crystal & space group & system & functional & remark & result \\
\hline
Bi$_{3}$SbSe$_{3}$Te$_{3}$ & - & sheet & DFT-r2SCAN & doubtful & ionization potential 5.6 eV \\
TiTaAlC & P-3m1 & (10-10) surface, 8.0 Å film & DFT-PBE & - & calculated band gap 0.0 eV \\
HfTa$_{3}$C$_{4}$ & R$\bar{3}$m, No. 166 & neutral vacant hafnium site (Va$_{\mathrm{Hf}}$), cell size N$_{atoms}$ = 32 & DFT-PBE & - & density of states within about 0.4 eV of the Fermi level 0.282 states/eV per atom \\
(111)-oriented Cu3Au-type Pt$_{3}$Cd surface & - & film thickness 6.9 Å & vdW-DF-C09 & doubtful: it includes the strain energy of another functional's geometry & surface energy 1.9 J/m² \\